{"compound": "HZO", "space_group": "I4₁md, tetragonal", "system": "neutral O monovacancy (V_O) (site 3 of 5), 48-atom supercell", "method": "HSE06 hybrid DFT", "calculated widest gap near the Fermi level [eV]": 3.322, "calculated gap between filled and empty levels [eV]": 2.145}
{"compound": "InAl₃As₃Sb", "space_group": "Pm, monoclinic", "system": "neutral In monovacancy (V_In), 32-atom supercell", "method": "HSE06 hybrid DFT", "calculated widest gap near the Fermi level [eV]": 1.023, "calculated gap between filled and empty levels [eV]": 0.000}
{"compound": "Tl2ZrBr6", "space_group": "R-3", "system": "Sc substituting for Zr, 1 in 4", "method": "HSE06 hybrid DFT", "calculated widest gap near the Fermi level [eV]": 3.411, "calculated gap between filled and empty levels [eV]": 0.000}
{"compound": "cadmium silicon phosphide", "space_group": "I4̄2d, tetragonal", "system": "Se atom occupying a Cd lattice site (Se_Cd), 1/10 substitution", "method": "PBEsol0", "calculated widest gap near the Fermi level [eV]": 2.462, "calculated gap between filled and empty levels [eV]": 2.462, "expt.": "undoped CdSiP2 (chalcopyrite, I-42d): band gap = 2.2 eV (0 K)"}
{"compound": "Ba2UCu2Se5", "space_group": "C2/m", "system": "I substituting for Se (site 3 of 3), 1 in 15", "method": "PBEsol+SOC", "remark": "doubtful: the moment doesn't fit the electron count, so bands are partly filled on this k-mesh", "calculated widest gap near the Fermi level [eV]": 0.596, "calculated gap between filled and empty levels [eV]": 0.000}
{"compound": "BaRhBiO₆", "space_group": "P312, trigonal", "system": "neutral Rh self-interstitial (Rhᵢ), 27-atom supercell", "method": "DFT (PBEsol)", "calculated widest gap near the Fermi level [eV]": 0.701, "calculated gap between filled and empty levels [eV]": 0.000}
{"compound": "Al₅P₂AsSb₂", "space_group": "Imm2, orthorhombic", "system": "neutral As-on-P antisite (As_P), 70-atom supercell", "method": "HSE06 hybrid DFT", "calculated widest gap near the Fermi level [eV]": 1.329, "calculated gap between filled and empty levels [eV]": 1.329}
{"compound": "CdZn₇Se₂Te₆", "space_group": "Pmm2, orthorhombic", "system": "neutral Te monovacancy (V_Te) (site 3 of 4), 32-atom supercell", "method": "PBEsol0", "calculated widest gap near the Fermi level [eV]": 1.965, "calculated gap between filled and empty levels [eV]": 1.965}
{"compound": "double perovskite MgLa₂TiO₆", "method": "r2SCANh", "calculated widest gap near the Fermi level [eV]": 4.640, "calculated gap between filled and empty levels [eV]": 4.640}
{"compound": "ilmenite CdSnO3", "space_group": "R-3", "system": "P substituting for Cd, 1 in 8", "method": "AM05", "remark": "doubtful", "calculated widest gap near the Fermi level [eV]": 0.738, "expt.": "undoped CdSnO3 (ilmenite, R-3): band gap = 3.07 eV"}
{"compound": "BaAgSF", "space_group": "P4/nmm, tetragonal", "system": "Br atom occupying a S lattice site (Br_S), 1/8 substitution", "method": "HSE06 hybrid DFT", "calculated widest gap near the Fermi level [eV]": 2.347, "calculated gap between filled and empty levels [eV]": 0.000}
{"compound": "LiZrRhPb", "space_group": "F4̄3m, cubic", "system": "Sb atom occupying a Pb lattice site (Sb_Pb), 1/8 substitution", "method": "HSE06 hybrid DFT", "calculated widest gap near the Fermi level [eV]": 1.530, "calculated gap between filled and empty levels [eV]": 0.000}